First-principles data

compound & space group & method & volume per atom [Å^3/atom] \\
\hline
SrMg₉Cu₃ & C2/m, #12 & DFT-r2SCAN & 20.7 \\